Simulation summary

HoAgZrS4 (Imma) was studied in r2SCAN shifted to the HSE06 gap, where its index of refraction for a-polarized light (589 nm) equals 2.99, its refractive index n_b at 589 nm equals 2.97 and its index of refraction for c-polarized light (589 nm) equals 3.02.

Ca4RhAu (C2/c) was studied in r2SCAN meta-GGA, where its closest Ca–Rh contact distance equals 2.88 Å and its closest Ca–Au contact distance equals 3.02 Å.

Within r2SCAN meta-GGA, In2Sn (#166) is found to have an average Bader volume per In atom of 25.9 Å^3 and an average Bader volume per Sn atom of 29.5 Å^3.

ordered Sr0.75Ca0.25Si2 (#155) was studied in r2SCAN meta-GGA, where its elastic shear modulus equals 32.6 GPa, its E equals 83.8 GPa, its Poisson ratio equals 0.28, its density equals 3.20 g/cm³, its bulk modulus equals 64.9 GPa and its universal anisotropy equals 1.2.

Within r2SCAN meta-GGA, Co2Zn (I4/mmm) is found to have a reflectance at a wavelength of 450 nm of 55 %, a reflectance at a wavelength of 550 nm of 68 %, a reflectance at a wavelength of 633 nm of 67 % and a reflectance at a wavelength of 650 nm of 65 %.

Sn5O6 (#14) was studied in r2SCAN+rVV10, where its electron effective mass at 6° from the c axis equals 0.30 m_0, its electron effective mass along the b axis equals 1.1 m_0 and its effective mass of electrons at an angle of 6° to the normal of the (100) plane equals 1.5 m_0.

Within r2SCAN+rVV10, layered monoclinic germanium disulfide is found to have an elastic constant C46 of -0.8 GPa.

UNpFeIr (F-43m) was studied in r2SCAN meta-GGA, where its unscreened free-carrier plasma energy ħω_p equals 1.81 eV, its lowest volume plasmon energy E_p equals 15.16 eV, its solar-weighted absorptance of an optically thick sample equals 37 %, its light transmittance τ_v of a 10 nm layer equals 10 % and its mean imaginary dielectric constant ε₂ due to interband transitions at wavelengths of 800 to 2500 nm equals 51.

Within r2SCAN meta-GGA, FeCoGa2 (#139) is found to have a principal component of the electric field gradient at the iron site of -1.73 ×10²¹ V/m², an asymmetry parameter η of the Fe EFG tensor of 0.00, a principal component of the electric field gradient at the cobalt site of 4.89 ×10²¹ V/m², an asymmetry parameter η of the Co EFG tensor of 0.00, a modulus of the cobalt nuclear quadrupole coupling e²Qq/h of 49.6 MHz and a highest Co NQR frequency of 10.6 MHz.

Pr3Ni6Si2 (#229) was studied in r2SCAN meta-GGA, where its PDOS(E_F) of praseodymium 5d orbitals per eV per atom of Pr equals 0.29, its PDOS(E_F) of nickel 3d orbitals per eV per atom of Ni equals 0.45 and its PDOS(E_F) of silicon 3p orbitals per eV per atom of Si equals 0.37.

Within r2SCAN meta-GGA, HfCo6Si4 (#187) is found to have a Hf 5d PDOS per atom integrated over occupied states of 3.1, a centre of gravity of the occupied Hf 5d states with respect to the Fermi energy of -3.15 eV, a Co 3d PDOS per atom integrated over occupied states of 8.0, a centre of gravity of the occupied Co 3d states with respect to the Fermi energy of -2.11 eV, a Si 3p PDOS per atom integrated over occupied states of 3.0 and a centre of gravity of the occupied Si 3p states with respect to the Fermi energy of -4.53 eV.

Within r2SCAN+U+rVV10, MnF2·2H2O (#12) is found to have an average Bader volume per Mn atom of 9.9 Å^3, an average Bader volume per O atom of 16.9 Å^3, an average Bader volume per H atom of 1.6 Å^3 and an average Bader volume per F atom of 14.6 Å^3.

NaMn2Al5O12 (#55) was studied in r2SCAN+U, where its closest Al–O contact distance equals 1.72 Å, its closest Mn–O contact distance equals 1.80 Å and its closest Na–O contact distance equals 2.40 Å.

Ta2MnRu3 (#123) was studied in r2SCAN meta-GGA, where its closest Ta–Ru contact distance equals 2.64 Å and its closest Mn–Ru contact distance equals 2.72 Å.

Within HSE06 hybrid DFT, YAuSn (P63mc) is found to have a calculated band-gap energy of 0.00 eV.

Sr2GeF8 (#12) was studied in r2SCAN meta-GGA, where its ΔE_hull equals 22 meV per atom, its cohesive energy of the solid equals 4.87 eV/atom and its density equals 4.09 g/cm³.

Within r2SCAN meta-GGA, Sc4Pd3Zn2 (#12) is found to have an optical absorption per unit volume of a small spherical particle in water between 400 and 700 nm of 19 μm²/μm³ and an optical absorption per unit volume of a small spherical particle in water between 700 and 1350 nm of 7.7 μm²/μm³.

Within r2SCAN meta-GGA, CaMgPtSn (#38) is found to have an ε_2^inter(0.5 eV) of 69, an ε_2^inter(0.75 eV) of 38, an ε_2^inter(1 eV) of 25, an ε_2^inter(1.25 eV) of 22, an ε_2^inter(1.5 eV) of 17 and an ε_2^inter(2 eV) of 15.

MgBi (#12) was studied in r2SCAN+rVV10, where its density of states at the Fermi energy equals 0.29 per eV per atom.

Within r2SCAN meta-GGA, NbRh6Sn (#123) is found to have an unscreened free-carrier plasma energy ħω_p of 4.63 eV, a minimum unscreened plasma energy over polarizations of 3.94 eV, a lowest volume plasmon energy E_p of 21.07 eV, a solar-weighted absorptance of an optically thick sample of 34 %, a light transmittance τ_v of a 10 nm layer of 10 % and a spectral extent of optical hyperbolicity of 0.00 eV.

barium chromate (#63) was studied in r2SCAN meta-GGA, where its ΔE_hull equals 36 meV per atom, its cohesive energy of the solid equals 5.36 eV/atom and its density equals 3.91 g/cm³. In experiments on BaCrO4 (orthorhombic, barite type, Pnma), the density is 4.498 g/cm³.

C8H10K2O10 (#14) was studied in r2SCAN+rVV10, where its electron DOS mass m_de equals 13 m_0, its 300 K effective density of conduction-band states N_C equals 1.2e+21 per cm³, its CB1–CB2 separation equals 0.00 eV, its m_h equals 17 m_0, its valence-band density-of-states effective mass equals 15 m_0 and its valence band effective density of states N_v at 300 K equals 1.5e+21 per cm³.

Within r2SCAN meta-GGA, ScGa(BO3)2 (#148) is found to have a principal component of the electric field gradient at the oxygen site of -7.23 ×10²¹ V/m², an asymmetry parameter η of the O EFG tensor of 0.67, a modulus of the oxygen nuclear quadrupole coupling e²Qq/h of 4.47 MHz and a highest O NQR frequency of 1.25 MHz.

Na2PbCl6 (R-3) was studied in r2SCAN meta-GGA, where its r2SCAN-calculated gap in the absence of spin-orbit effects equals 2.11 eV.